Calculated properties

Task: estimate the rev-vdW-DF2 result for Co_3 on Si(111) terminated with 1 ML CH3, counted as one CH3 per top Si atom (not reacted with the substrate) (remark: the same calculation in r2SCAN+rVV10 missed its lab check; may include a change of the surface itself; an atom lies within the surface; the lowest form lies wholly beneath the top layer; the two forms lie at unlike depths, so it's no preference of shape; the flat form isn't level).
Answer: energy of the heaped or upright form less the flat-lying form 3.62 eV

Task: estimate the DFT (PBEsol) result for a 4-atom In cluster on TiN(111) terminated by a complete NH layer at the positions of the next N layer (not reacted with the substrate) (remark: the same calculation in r2SCAN+rVV10 missed its lab check; an idealized termination).
Answer: energy of the heaped or upright form less the flat-lying form -0.22 eV

Q: What does r2SCAN+rVV10 give for Ni2 supported on trimethylsilylated α-cristobalite SiO2(101) with OSiMe3 and OH surface densities of 2.4 and 2.4 nm⁻², respectively (not reacted with the substrate) (remark: this method missed its lab check; an atom lies within the surface; rests on an intact structure that is metastable against reacting with the surface)?
A: The energy of the heaped or upright form less the flat-lying form is 0.46 eV.

Task: estimate the r2SCAN+rVV10 result for an adsorbed Bi5 cluster on the basal plane of monolayer 1T-SnS2 (not reacted with the substrate) (remark: this method missed its lab check).
Answer: energy of the heaped or upright form less the flat-lying form -1.58 eV